Computed values

a (10$\bar{1}$0)-oriented La$_{4}$AsTe$_{3}$ surface (R$\bar{3}$m, no. 166) (slab thickness = 6.4 Å) was studied in rev-vdW-DF2, where its work function φ equals 3.14 eV.